Computed values

hydroxylated (001) face of monoclinic-phase HfO₂ bearing 7.6 bridging OH groups per square nanometer, N atom (in C11H24N3Zr; bonded to H, 2 C and Zr; donating an H bond to O) of reacted ZrCp(NMe2)3 (turned into C11H24N3Zr (with H from the slab, on Hf and O)), 0.95 nm⁻² coverage by r2SCAN ΔSCF on r2SCAN+rVV10 geometries (remark: its lab check passed, but had no case like this; other products may be lower) -> core-level N 1s binding energy (from the vacuum level of the adsorbate-free surface, calibrated to one measured line) 405.13 eV
β-Si₃N₄ (0001) with surface densities of 6.0 nm⁻² for NH₂ and 6.0 nm⁻² for NH, surface N atom (bonded to H and Si, and to Si of the adsorbate; donating an H bond to N; 0.1 Å above the adsorbate-free surface's top heavy atom) beside the adsorbed product of the step N-SiH(NMe2)2* + H → N-Si(NMe2)2* + H2 (earlier: SiH(NMe2)3 binds at N-H and loses NMe2 as HNMe2), 0.67 nm⁻² coverage by HSE06 ΔSCF on r2SCAN+rVV10 geometries (remark: its lab check passed, but had no case like this; the product may have lower forms) -> core-level N 1s binding energy (from the vacuum level of the adsorbate-free surface, calibrated to one measured line) 401.35 eV, core-level N 1s binding-energy shift (relative to the substrate's own line) 0.91 eV
dried amorphous SiO2, with strained, exposed Si and 1.4 free OH per nm², N atom (bonded to H, C and Si, and to Si of the surface) of intact adsorbed SiH2(NHtBu)2, coverage 0.69 per nm² by HSE06 ΔSCF on r2SCAN+rVV10 geometries (remark: its lab check passed, but had no case like this; one small patch, and a learned potential made the glass; the surface is metastable, as it has a lower form) -> core-level N 1s binding energy (from the vacuum level of the adsorbate-free surface, calibrated to one measured line) 406.06 eV
OH/H₂O-terminated AlN(0001) (3:1, one adsorbate on each top Al atom), N atom (in C2H8N, which has no bond to the surface; bonded to 2 H and 2 C; donating 2 H bonds to O) of reacted HNMe2 (turned into C2H8N (with H from the slab, with no bond to the surface)), 1.00 nm⁻² coverage by r2SCAN ΔSCF on r2SCAN+rVV10 geometries (remark: its lab check passed, but had no case like this; the slab has an unscreened polarization field; the surface is metastable, as it has a lower form; the slab's own field lowers the top's lines by roughly 0.55 eV against the substrate's; other products may be lower) -> core-level N 1s binding energy (from the vacuum level of the adsorbate-free surface, calibrated to one measured line) 406.36 eV, core-level N 1s binding-energy shift (relative to the substrate's own line) 4.57 eV, initial-state part of the N 1s shift (relative to the substrate's own line) 3.10 eV
clean TiN(100), surface N atom (bonded to 5 Ti, and to Si of the adsorbate; 0.3 Å above the adsorbate-free surface's top heavy atom) beside intact adsorbed SiMeCl3, 0.86 nm⁻² coverage by PBEsol ΔSCF on r2SCAN+rVV10 geometries (remark: its lab check passed, but had no case like this; at best metastable, as a reacted form is lower) -> core-level N 1s binding energy (from the Fermi level, calibrated to one measured line) 397.75 eV, core-level N 1s binding-energy shift (relative to the substrate's own line) 0.32 eV
amorphous Al₂O₃ film with TaN(001) top and bottom electrodes and 4.8 × 10¹⁴ cm⁻² of extra oxygen, N atom (bonded to 4 Ta at 2.06 to 2.38 Å and 1 La at 2.48 Å; bonded to the added La; in the electrode's outer plane) at La on Ta's site (0.8 Å outside the electrode's outer plane) in a stack by LAK ΔSCF on r2SCAN geometries (remark: atoms' shifts narrowly missed their lab check; one small model of the interface; the stack has a lower, rebuilt form; includes a wider rearrangement of the stack; atoms move off their sites) -> core-level N 1s binding energy (from the Fermi level, calibrated to one measured line) 396.92 eV, core-level N 1s binding-energy shift (relative to the mean line inside the electrode without the defect) -1.18 eV
θ-TaN(0001), with a full layer of NH in the places of the next N, surface N atom (bonded to 3 Ta, and to Si of the adsorbate; 0.1 Å above the adsorbate-free surface's top heavy atom) beside the adsorbed product of the step N-H* + SiMe3(NMe2) → N-SiMe3* + HNMe2, 1.12 nm⁻² coverage by PBEsol ΔSCF on r2SCAN+rVV10 geometries (remark: its lab check passed, but had no case like this; an idealized termination; the program warned about the relaxation's electronic state; the slab is probably too thin, so it may be 0.4 eV off; the product may have lower forms) -> core-level N 1s binding energy (from the Fermi level, calibrated to one measured line) 396.44 eV, core-level N 1s binding-energy shift (relative to the substrate's own line) -1.79 eV
Al₂O₃(11̄02) (α phase, hydroxylated, terminal OH: 4.1 nm⁻², bridging OH: 4.1 nm⁻²), N atom (bonded to 2 H and C, and to Al of the surface; donating 2 H bonds to O) of intact adsorbed aniline, 0.82 nm⁻² coverage by PBEsol ΔSCF on r2SCAN+rVV10 geometries -> core-level N 1s binding energy (from the vacuum level of the adsorbate-free surface, calibrated to one measured line) 404.50 eV
pristine molybdenum (110) substrate, N atom (bonded to C and Ta, and to Mo of the surface) of intact adsorbed Ta(NtBu)(NEt2)3, 0.65 nm⁻² coverage by PBEsol ΔSCF on r2SCAN+rVV10 geometries (remark: its lab check passed, but had no case like this) -> core-level N 1s binding energy (from the Fermi level, calibrated to one measured line) 397.15 eV
pristine copper (111) substrate, N atom (bonded to C and W) of intact adsorbed W(NtBu)2(NMe2)2, 0.67 nm⁻² coverage by PBEsol ΔSCF on r2SCAN+rVV10 geometries (remark: its lab check passed, but had no case like this; a charge-transfer final state, so the main line may lie higher) -> core-level N 1s binding energy (from the Fermi level, calibrated to one measured line) 397.51 eV
hydroxylated monoclinic ZrO2(-111), with 4.5 bridging OH per nm², N atom (in C3H9NOZr; bonded to 2 C and Zr) of the adsorbed product of the step (O)2Zr(NEtMe)2* + H2O → (O)2Zr(NEtMe)(OH)* + HNEtMe (earlier: Zr(NEtMe)4 binds at O-H and loses NEtMe as HNEtMe, then the grafted group loses NEtMe as HNEtMe to another O-H), coverage 0.75 per nm² by HSE06 ΔSCF on r2SCAN+rVV10 geometries (remark: its lab check passed, but had no case like this; the product may have lower forms) -> core-level N 1s binding energy (from the vacuum level of the adsorbate-free surface, calibrated to one measured line) 402.22 eV
ZnO(101̄0) (wurtzite), hydroxylated, with 3.0 terminal OH/nm², 3.0 bridging OH/nm² and 3.0 H₂O/nm², N atom (in C9H24HfN3; bonded to 2 C and Hf; one of 3 alike) of the adsorbed product of the step O-H* + Hf(NEtMe)4 → O-Hf(NEtMe)3* + HNEtMe, 0.75 nm⁻² coverage by PBEsol ΔSCF on r2SCAN+rVV10 geometries (remark: its lab check passed, but had no case like this; the product may have lower forms) -> core-level N 1s binding energy (from the vacuum level of the adsorbate-free surface, calibrated to one measured line) 401.90 eV
adsorbate-free Ge(100) with buckled Ge-Ge dimers in a p(2×2) arrangement, N atom (in C2H6N; bonded to 2 C, and to Ge of the surface) of the adsorbed product of the step ZrCp(NMe2)3 → Zr(C5H5)(NMe2)2* + NMe2*, 0.78 nm⁻² coverage by PBEsol ΔSCF on r2SCAN+rVV10 geometries (remark: its lab check passed, but had no case like this; the product may have lower forms) -> core-level N 1s binding energy (from the vacuum level of the adsorbate-free surface, calibrated to one measured line) 402.63 eV
0.25 ML O(fcc)/Ir(111)-(2×2), N atom (in C4H12N2Si; bonded to 2 C and Si) of reacted SiH2(NMe2)2 (split into C4H12N2Si (on Ir and O), H (on O) and H (on Ir)), 0.98 nm⁻² coverage by RPBE ΔSCF on r2SCAN+rVV10 geometries (remark: its lab check passed, but had no case like this; other products may be lower) -> core-level N 1s binding energy (from the Fermi level, calibrated to one measured line) 398.30 eV
uncovered (100) face of Si₀.₅Ge₀.₅, reconstructed into asymmetric dimers with primitive (2×2) periodicity, N atom (bonded to 3 H, and to Si of the surface) of intact adsorbed NH3, 0.82 nm⁻² coverage by PBEsol ΔSCF on r2SCAN+rVV10 geometries (remark: one random arrangement of the alloy) -> core-level N 1s binding energy (from the vacuum level of the adsorbate-free surface, calibrated to one measured line) 406.52 eV
bare Pt(111), N atom (in C2H6N; bonded to 2 C, and to 2 Pt of the surface) of the adsorbed product of the step Hf(NMe2)4 → Hf(NMe2)3* + NMe2*, coverage 0.94 per nm² by PBEsol ΔSCF on r2SCAN+rVV10 geometries (remark: its lab check passed, but had no case like this; the program warned about the relaxation's electronic state; the product may have lower forms) -> core-level N 1s binding energy (from the Fermi level, calibrated to one measured line) 398.82 eV
clean GaN(101̄0), N atom (bonded to 2 C and Si, and to Ga of the surface) of intact adsorbed SiH3(NiPr2), 1.01 nm⁻² coverage by PBEsol ΔSCF on r2SCAN+rVV10 geometries (remark: its lab check passed, but had no case like this; at best metastable, as a reacted form is lower) -> core-level N 1s binding energy (from the vacuum level of the adsorbate-free surface, calibrated to one measured line) 404.67 eV, core-level N 1s binding-energy shift (relative to the substrate's own line) 2.59 eV
pristine tungsten (110) substrate, N atom (in C2H6N; bonded to 2 C, and to 2 W of the surface; one of 2 alike) of the adsorbed product of the step Ti(NMe2)3* → Ti(NMe2)2* + NMe2* (earlier: Ti(NMe2)4 dissociates at its bond to NMe2), 0.88 nm⁻² coverage by PBEsol ΔSCF on r2SCAN+rVV10 geometries (remark: its lab check passed, but had no case like this; the product may have lower forms) -> core-level N 1s binding energy (from the Fermi level, calibrated to one measured line) 398.78 eV
(0001) face of hexagonal-phase La₂O₃ after hydroxylation, with OH at an areal density of 10.0 nm⁻², N atom (in C7H11HfN; bonded to 2 C and Hf; accepting 2 H bonds from O) of the adsorbed product of the step O-H* + O-Hf(C5H5)(NMe2)2* → (O)2Hf(C5H5)(NMe2)* + HNMe2 (earlier: HfCp(NMe2)3 binds at O-H and loses NMe2 as HNMe2), 0.83 nm⁻² coverage by PBEsol ΔSCF on r2SCAN+rVV10 geometries (remark: its lab check passed, but had no case like this; one of several forms of this termination; the surface is metastable, as it has a lower form; the product may have lower forms; a little less sure, as it converged slowly) -> core-level N 1s binding energy (from the vacuum level of the adsorbate-free surface, calibrated to one measured line) 402.09 eV
amorphous InGaZnO₄ with 6.9 OH groups/nm², N atom (in C8H18N2W; bonded to C and W, and to Ga of the surface) of the adsorbed product of the step O-H* + O-W(NtBu)2(NMe2)* → (O)2W(NtBu)2* + HNMe2 (earlier: W(NtBu)2(NMe2)2 binds at O-H and loses NMe2 as HNMe2), 0.86 nm⁻² coverage by HSE06 ΔSCF on r2SCAN+rVV10 geometries (remark: its lab check passed, but had no case like this; one small patch, and a learned potential made the glass; the surface is metastable, as it has a lower form; the product may have lower forms) -> core-level N 1s binding energy (from the vacuum level of the adsorbate-free surface, calibrated to one measured line) 402.54 eV
clean GaAs(110), N atom (bonded to 2 C and Sn, and to Ga of the surface) of intact adsorbed Sn(NMe2)4, 0.74 nm⁻² coverage by r2SCAN ΔSCF on r2SCAN+rVV10 geometries (remark: its lab check passed, but had no case like this; partly dissociated, with a bond stretched by over 18%) -> core-level N 1s binding energy (from the vacuum level of the adsorbate-free surface, calibrated to one measured line) 403.73 eV